trigonal V$_2$Ti$_4$C$_3$N$_3$ [P3m1], neutral carbon antisite on the nitrogen site (site 3 of 3), relative to the pure elements, supercell of 48 atoms
functional: DFT-PBEsol
energy of formation: 1.56 eV

tetragonal Ti$_2$CoSi$_2$ [P4/mbm], neutral silicon-site vacancy, relative to the pure elements, supercell of 30 atoms
functional: DFT-PBEsol
energy of formation: 3.60 eV

tetragonal Cu$_4$La$_3$P$_4$O$_2$ [I4/mmm], neutral copper antisite on the phosphorus site (4-fold site), relative to the pure elements, supercell of 26 atoms
functional: DFT-HSE06
remark: doubtful: it includes the strain energy of another functional's geometry
energy of formation: 1.59 eV

orthorhombic Sc$_4$Y$_3$N$_7$ [Immm], neutral yttrium-site vacancy (site 2 of 2), relative to the pure elements, supercell of 28 atoms
functional: TM
remark: doubtful: it includes the strain energy of another functional's geometry
energy of formation: 9.31 eV

orthorhombic Au$_{14}$MnGe [Amm2], neutral manganese antisite on the gold site (site 6 of 7), relative to the pure elements, supercell of 32 atoms
functional: DFT-PBEsol
energy of formation: -0.08 eV

trigonal SnInPd$_4$Ca$_2$ [P$\bar{3}$m1], neutral calcium antisite on the tin site, relative to the pure elements, supercell of 32 atoms
functional: DFT-PBEsol
energy of formation: 0.81 eV

tetragonal Be$_4$RbAs$_3$ [P4/mmm], neutral beryllium antisite on the arsenic site (8-fold site), relative to the pure elements, supercell of 64 atoms
functional: DFT-r2SCAN
remark: doubtful
energy of formation: 2.58 eV

monoclinic GaSn$_2$CuO$_4$ [C2/m], neutral copper antisite on the tin site, relative to the pure elements, supercell of 32 atoms
functional: BEEF-vdW
remark: doubtful: it includes the strain energy of another functional's geometry
energy of formation: 1.78 eV